Computed values

amorphous SiO2 with 4.1 OH per nm², reaction [C4H9O3P]H* + Mo(NtBu)2(NMe2)2 → [C4H9O3P]Mo(NtBu)2(NMe2)* + HNMe2 (Mo(NtBu)2(NMe2)2 = bis(tert-butylimido)bis(dimethylamido)molybdenum) at a full inhibitor layer of butylphosphonic acid (bound by BuPO3H2 + OH* → PC4H10O3* + H2O; 3.4 per nm²), less one molecule per cell,, 1.45 nm² cell, gas at 10 Pa by transition-state theory on r2SCAN+rVV10 (remark: not checked against measurements; a chelated product may be lower; a lower path may exist; from a constrained structure, not a true saddle; one patch of a glass that a learned potential made; the slab has a lower form; the top may be a constrained point on the way into the layer; with estimated vibrations) -> log10 of the reverse rate constant in s⁻¹ (250 °C) -0.1
amorphous phase of InGaZnO₄ (3 K/ps quench), Ga atom (bonded to 6 O at 1.95 to 2.05 Å), sample 5, generated by quenching, no defect introduced by HSE06 on r2SCAN geometries (remark: such values missed their lab check; a learned potential made the glass; the sign means little, as η is near 1) -> quadrupole coupling C_Q of ⁷¹Ga -7.7 MHz